First-principles data

1. InB4Sb5 (Imm2), (100) surface, 5.6 Å film: GGA-PBEsol work function φ 4.66 eV
2. orthorhombic YHfNi2Al4(010) surface (Amm2), 10.1 Å thick film: r²SCAN+rVV10 work function φ 4.27 eV
3. orthorhombic Ni3Sn2Sb(100) surface (Cmcm), 5.9 Å thick film: GGA-PBEsol work function φ 4.48 eV
4. monoclinic Zr4Zn2S(100) surface (C2/m), 8.9 Å thick film: GGA-PBEsol work function φ 3.67 eV
5. YPd2Sn (P63/mmc), (10-10) surface, 7.8 Å film: HISS work function φ 3.66 eV
6. monoclinic AgInSn3(110) surface (C2/m), 12.7 Å thick film: LDA work function φ 4.39 eV
7. cubic MgRuNiAl(110) surface (F-43m), 12.6 Å thick film: optB88-vdW work function φ 4.22 eV
8. cubic MnFeNiGa(110) surface (F-43m), 8.0 Å thick film: r²SCAN (remark: doubtful) work function φ 4.65 eV
9. tetragonal Y2Au2Bi(100) surface (P4/mbm), 7.9 Å thick film: optB88-vdW work function φ 4.07 eV
10. MnCo5Ga4 (P4/mmm), (110) surface, 8.0 Å film: GGA-PBEsol work function φ 4.94 eV
11. orthorhombic Pt6Pd5Ga(001) surface (Immm), 17.5 Å thick film: r²SCAN work function φ 5.27 eV
12. hexagonal HfZrAsP(11-20) surface (P-6m2), 9.2 Å thick film: r²SCAN work function φ 3.91 eV
13. Co2Ga2Sn (P-3m1), (0001) surface, 9.7 Å film: HSE work function φ 4.68 eV
14. monoclinic Y5SiSe5(100) surface (C2/m), 6.1 Å thick film: LDA work function φ 3.84 eV
15. tetragonal PrCo2Si2(100) surface (I4/mmm), 3.9 Å thick film: r²SCAN work function φ 4.06 eV
16. Pt2Pd2Sn, (100) surface slab, ~9 Å thick ({100} of the parent tetragonal lattice), outermost Pd replaced by Ni: GGA-PBEsol work function φ 4.91 eV